| crystal | system | method | average distance between the defect Mg atom and 3 neighboring C atoms [Å] |
|---|---|---|---|
| 4H-silicon carbide | magnesium dopant on a silicon site neighboring a vacancy on the carbon sublattice, 4H structure, net charge 0, Cs-symmetric geometry | HSE06 at r2SCAN's lattice | 2.087 |